Computed values

formula & space group & case & measured & functional & remark & result \\
\hline
ThRh & Cmcm & - & - & r2SCAN & - & density of states within about 0.2 eV of the Fermi energy 0.576 states/eV per atom; Fermi-surface average of v_F 6.061 10⁵ m/s; VRH shear modulus G 22.07 GPa; Young's modulus (Voigt–Reuss–Hill average) 62.36 GPa; ν_H 0.413; longitudinal wave speed c_L in a polycrystal 3.523 km s⁻¹ \\
simple cubic Bi & - & under an applied pressure of 2 GPa & - & PBE+SOC & - & density of states within about 0.2 eV of the Fermi energy 0.586 states/eV per atom; Fermi-surface average of v_F 12.12 10⁵ m/s \\
KSnAs & P6₃/mmc & - & - & r2SCAN & doubtful & density of states within about 0.2 eV of the Fermi energy 0.509 states/eV per atom \\
PdIrGeSi & Pm & - & - & PBEsol & - & density of states within about 0.2 eV of the Fermi energy 0.199 states/eV per atom \\
AlPN₂ & P6̄m2 & - & - & PBE+D3(BJ) & - & density of states within about 0.2 eV of the Fermi energy 0.383 states/eV per atom \\
CsCl-type LiAu & - & +4.5% shear deformation between [001] and [110] & - & PBEsol & - & density of states within about 0.2 eV of the Fermi energy 0.252 states/eV per atom; strain energy E_s 4.890 meV per atom; shearing stress 2.244 GPa \\
Sr₂RuNbO₆ & I4/m & under biaxial strain of +0.8% in the (001) plane & - & r2SCAN & - & density of states within about 0.2 eV of the Fermi energy 0.308 states/eV per atom; spin polarisation in the vicinity of the Fermi level -99.88 %; largest on-site spin moment 0.800 μB; strain energy E_s 1.512 meV per atom; average of the two in-plane principal stresses (tension taken as positive) 1.845 GPa \\
ZrV2N3 & P-3m1 & - & - & WC & - & density of states within about 0.2 eV of the Fermi energy 0.683 states/eV per atom \\
Ni₃In₂S₂ & R3̄m & +3% strain along the [0001] axis, no transverse cell relaxation & - & PBEsol & - & density of states within about 0.2 eV of the Fermi energy 0.536 states/eV per atom \\
CuGaSn₂O₆ & R3 & - & - & revPBE+D3(BJ) & doubtful & density of states within about 0.2 eV of the Fermi energy 0.194 states/eV per atom \\
Sr₂RuZrO₆ & P4/mmm & under an applied pressure of 8 GPa & - & vdW-DF-cx & - & density of states within about 0.2 eV of the Fermi energy 0.459 states/eV per atom \\
CuCdGaO₃ & P3m1 & under an applied pressure of 8 GPa & - & PBEsol & doubtful: the average over energy may be far from the value at the Fermi level itself, and can even change the other way & density of states within about 0.2 eV of the Fermi energy 0.588 states/eV per atom \\
hcp Nb & P63/mmc & - & - & rSCAN & - & density of states within about 0.2 eV of the Fermi energy 1.332 states/eV per atom \\
WRh₃ & P6₃/mmc & - & - & rSCAN & - & density of states within about 0.2 eV of the Fermi energy 0.733 states/eV per atom \\
ReSeTe & P6₃mc & at the lattice parameters of WSeTe & - & PBE+D3(BJ) & - & density of states within about 0.2 eV of the Fermi energy 0.955 states/eV per atom \\
SrCaCd4Bi4 & P2/m & +3% biaxial strain in the (001) plane, other dimensions held & - & PBE+D3(BJ) & doubtful: the average over energy may be far from the value at the Fermi level itself, and can even change the other way & density of states within about 0.2 eV of the Fermi energy 0.050 states/eV per atom \\
α-Ta & - & under an applied pressure of 20 GPa & Ta (Im-3m) at ambient pressure: plasma energy 6.2 eV & revPBE & - & density of states within about 0.2 eV of the Fermi energy 1.212 states/eV per atom; Fermi-surface average of v_F 6.608 10⁵ m/s; Drude plasma energy ħω_p averaged over directions 9.617 eV; orientationally averaged ρλ figure of merit 3.954 10⁻¹⁶ Ω m² \\
NiAs-type ScTe & - & under biaxial strain of +3% in the (0001) plane & - & AM05 & - & density of states within about 0.2 eV of the Fermi energy 0.767 states/eV per atom; strain energy E_s 7.791 meV per atom; average of the two in-plane principal stresses (tension taken as positive) 1.568 GPa \\
Sr3Hg & Fm-3m & on the lattice of Sr3In & - & PBE & - & density of states within about 0.2 eV of the Fermi energy 0.926 states/eV per atom; Fermi-surface average of v_F 2.975 10⁵ m/s \\
SbB₃P₄ & R3m & under an applied pressure of 3 GPa & - & PBE & - & density of states within about 0.2 eV of the Fermi energy 0.128 states/eV per atom \\
MnP-type MoAs & Pnma & - & - & revPBE & - & density of states within about 0.2 eV of the Fermi energy 0.620 states/eV per atom \\
VNI & Cmmm & at 6 GPa & - & optB86b-vdW & - & density of states within about 0.2 eV of the Fermi energy 0.677 states/eV per atom; spin polarisation in the vicinity of the Fermi level 34.84 %; largest on-site spin moment 0.971 μB \\
Al₅Co₂MnPtNi & Pm & - & - & optB86b-vdW & - & density of states within about 0.2 eV of the Fermi energy 0.482 states/eV per atom; spin polarisation in the vicinity of the Fermi level -7.14 %; largest on-site spin moment 1.084 μB \\
FePdCo2 & I4/mmm & +1.2% biaxial strain in the (001) plane & - & r2SCAN & - & density of states within about 0.2 eV of the Fermi energy 0.718 states/eV per atom; Fermi-surface average of v_F 4.004 10⁵ m/s; spin polarisation in the vicinity of the Fermi level -64.17 %; largest on-site spin moment 3.044 μB; strain energy E_s 2.009 meV per atom; average of the two in-plane principal stresses (tension taken as positive) 2.210 GPa \\